H in an interstitial position in monoclinic As2Se3 [C2/m, no. 12] was studied in DD-RSH-CAM, where its nearest-neighbour H–Se distance, charge state +1 equals 1.46 Å and its nearest-neighbour H–Se distance, charge state -1 equals 1.48 Å.